DFT results

At the RPBE//rev-vdW-DF2 level, COOH(ads) → CO(ads) + OH(ads) on Ni2Al3(10-11) with Al termination (remark: not checked against measurements) shows a ΔEr (each adsorbed species calculated separately) of -0.71 eV. At the r2SCAN+rVV10//rev-vdW-DF2 level, the reaction CH3CH2I* → CH3CHI* + H* on Ru(0001) precovered with 3.1 Me-amd per nm² (1.59 nm² cell, Me-amd: N,N'-dimethylacetamidinate) (remark: not checked against measurements) shows a ΔEr (each adsorbed species calculated separately) of 1.36 eV. According to r2SCAN+rVV10//rev-vdW-DF2, the reaction Al(Me-amd)I* → AlI* + Me-amd* on Al/Cu-terminated θ-CuAl2(101) (Me-amd: N,N'-dimethylacetamidinate) (remark: this method puts whole depositions too far uphill) has a ΔEr (each adsorbed species calculated separately) of 0.42 eV. According to RPBE//rev-vdW-DF2, the dissociation HCOOH* → CHOH* + O* on the Mo(110) surface precovered with 1.1 toluene molecules per nm² (surface cell area 1.75 nm²) (remark: not checked against measurements) has a ΔEr (each adsorbed species calculated separately) of -1.01 eV. According to r2SCAN+rVV10//rev-vdW-DF2, the surface reaction Ir(CH2CHCH2)(ads) + H(ads) → Ir(ads) + CH3CHCH2(ads) on Ir(100) (remark: this method puts whole depositions too far uphill) has a ΔEr (each adsorbed species calculated separately) of 0.69 eV. According to r2SCAN+rVV10//rev-vdW-DF2, the reaction NH3* + Cl* → NH2* + HCl* on Rh(211) precovered with 5.6 Cl per nm² (1.07 nm² cell) (remark: not checked against measurements; the slab's lower magnetic state isn't used) has a ΔEr (each adsorbed species calculated separately) of 1.24 eV. According to optB88-vdW//rev-vdW-DF2, the surface reaction CH3CHO_ads → CH3CO_ads + H_ads on single-crystal Pt(111) (remark: not checked against measurements) has a ΔEr (each adsorbed species calculated separately) of -0.81 eV. According to HSE06-D3(BJ)//r2SCAN+rVV10, the ligand transfer F* + AlCl(CH3)2 → Cl* + AlF(CH3)2, which hands Cl to a top Zr atom (originally bonded to 5 F and 3 O; already with 2 Cl in place of as many F) on fluorinated monoclinic ZrO2(-111), with 18.0 F per nm² (1.33 nm² cell) (remark: not checked against measurements; the ligand ends on another atom; the starting surface has a lower form; the surface is metastable, as it has a lower form) has a reaction energy from the most strongly bound state found to the separated products of 1.90 eV. According to RPBE//r2SCAN+rVV10, the etch step H(g) → H (on the site's neighbour Ge), with the surface's Ge-Ge parted (the first reaction of H• near the Ge-Ge back bond of (*Ge)2GeF2; once the site has reacted with 1 F2) on Ge(111):F (1 F per top Ge) (1.25 nm² surface cell) (remark: not checked against measurements; an adsorbed atom starts beneath the surface) has an energy of the product state with respect to the non-interacting reactants of -1.50 eV. At the r2SCAN+rVV10//rev-vdW-DF2 level, the reaction HfCpCl2* → HfCpCl* + Cl* on Hf/N-terminated HfN(100) (remark: this method puts whole depositions too far uphill) shows a ΔEr (each adsorbed species calculated separately) of -0.10 eV. At the optB88-vdW//rev-vdW-DF2 level, the reaction Mo(NH3)Cp2* → MoCp2* + NH3* on Mo/N-terminated β-Mo2N(001) (remark: this method puts whole depositions too far uphill; an adsorbate's ring lies on the surface, and has nearly left its metal; the program warned about an electronic state) shows a ΔEr (each adsorbed species calculated separately) of -0.83 eV. At the optB88-vdW//rev-vdW-DF2 level, the surface reaction SiH4(ads) → SiH3(ads) + H(ads) on Ni/Si-terminated NiSi(111) initially covered with CH2CHCH2 at 1.7 per nm² (surface cell area 1.16 nm²) (remark: not checked against measurements; it may split as it lands) shows a ΔEr (each adsorbed species calculated separately) of -1.29 eV.